Calculations on the (100) surface of InAl2NP2 (I-4m2) (7.5 Å film) with hybrid DFT (HSE06) yield a surface energy σ of 0.71 J/m².

With DFT (PBEsol), we obtain for the (11-20) face of LaAu2ZnAl2 (P-3m1, #164) (t_film = 6.6 Å) an average DOS within approximately ±0.2 eV of the Fermi level of 0.639 states/eV per atom.

Calculations on ordered YAgTe1.5Se0.5 (P-3m1, #164) with DFT (r2SCAN) yield an electron band mass of 0.45 m_0.

With hybrid DFT (HSE06), we obtain for the (10-10) surface of ZrIrP (P-62m) (11.0 Å film) an average DOS within approximately ±0.2 eV of the Fermi level of 0.184 states/eV per atom.